formula & symmetry & method & volume [Å³/atom] \\
\hline
AgHg2AlO4 & I-42m & DFT-LDA & 14 \\
Cs$_{2}$HgGeCl$_{6}$ & Fm-3m, #225 & WC & 29 \\
Pt4Al3Ga & Im-3m & PET-OMat-S (machine-learned potential) & 15 \\
MgYPdAu & F-43m, #216 & GGA-PBEsol & 19 \\